Crystal  Symmetry  System  Theory  Remark  Result
simple cubic elemental tin  -  -  PET-MAD-S 1.6 (machine-learned potential)  -  frequency of the highest optical mode at Γ in the computed cell 96.36 cm⁻¹
RuWO5  P4/mmm  -  MACE-MPA-0 (machine-learned potential)  -  frequency of the highest optical mode at Γ in the computed cell 889.4 cm⁻¹; energy difference ΔE with respect to the I4mm ordered configuration 27.77 meV per atom
nickelous oxide  R-3m  +5.4% shear deformation between [11-20] and [1-100]  rigid-ion Morse (force field)  -  frequency of the highest optical mode at Γ in the computed cell 725.0 cm⁻¹; E_strain 9.728 meV per atom; shearing stress (τ) 6.279 GPa
magnesium monoxide  P4/mmm  -  optB88-vdW  -  frequency of the highest optical mode at Γ in the computed cell 635.3 cm⁻¹
manganese monoselenide  I-4m2  biaxially strained by -1.2% in the (110) plane  DFT (PBE)  -  frequency of the highest optical mode at Γ in the computed cell 214.8 cm⁻¹; maximum site-projected spin moment 4.108 Bohr magnetons; E_strain 0.924 meV per atom; average of the two in-plane principal stresses (tension taken as positive) -0.468 GPa
zinc metasilicate  Pbcm  -  SevenNet-l3i5 (machine-learned potential)  -  frequency of the highest optical mode at Γ in the computed cell 1140 cm⁻¹
Sr2NiTeO6  P4/mcc  -  SevenNet-0 (machine-learned potential)  not the ground state  frequency of the highest optical mode at Γ in the computed cell 687.8 cm⁻¹; energy difference ΔE with respect to the I4/m ordered configuration 89.28 meV per atom
MnPtAgPb  P-43m  -  SevenNet-0 (machine-learned potential)  -  frequency of the highest optical mode at Γ in the computed cell 152.8 cm⁻¹; energy difference ΔE with respect to the F-43m ordered configuration 10.74 meV per atom
Re2PtGa  Pmmm  -  MACE-MPA-0 (machine-learned potential)  -  frequency of the highest optical mode at Γ in the computed cell 189.4 cm⁻¹
Hf3ZrO8  P-1  -  DFT (PBE)  -  frequency of the highest optical mode at Γ in the computed cell 691.5 cm⁻¹; energy difference ΔE with respect to the I-42m ordered configuration -0.111 meV per atom
ordered PbS0.75Se0.25  Imma  -  SevenNet-0 (machine-learned potential)  -  frequency of the highest optical mode at Γ in the computed cell 193.9 cm⁻¹; energy difference ΔE with respect to the P4/mmm ordered configuration -0.438 meV per atom
Sr2HfSnO6  P4/mbm  -  MACE-MPA-0 (machine-learned potential)  -  frequency of the highest optical mode at Γ in the computed cell 778.4 cm⁻¹; energy difference ΔE with respect to the I4/m ordered configuration 10.55 meV per atom
YScAl2N4  C2  -  SevenNet-0 (machine-learned potential)  -  frequency of the highest optical mode at Γ in the computed cell 701.2 cm⁻¹; relative energy taking the Pmm2 atomic ordering with 46% unlike-species pairs as zero -1.986 meV per atom
silver iron oxide  Cmcm  ε = +3% along [100], all other strain components zero  PET-OMat-S (machine-learned potential)  -  frequency of the highest optical mode at Γ in the computed cell 616.6 cm⁻¹; E_strain 6.716 meV per atom; uniaxial stress σ (positive in tension) 5.351 GPa
niobium(IV) iodide  P4/mcc  -  MACE-MPA-0 (machine-learned potential)  doubtful: it relaxed to a cell whose proportions differ from the given one's by over 8%  frequency of the highest optical mode at Γ in the computed cell 167.3 cm⁻¹
Sr2HfTiO6  P4/mcc  -  SevenNet-l3i5 (machine-learned potential)  -  frequency of the highest optical mode at Γ in the computed cell 827.5 cm⁻¹; energy difference ΔE with respect to the I4/m ordered configuration 8.181 meV per atom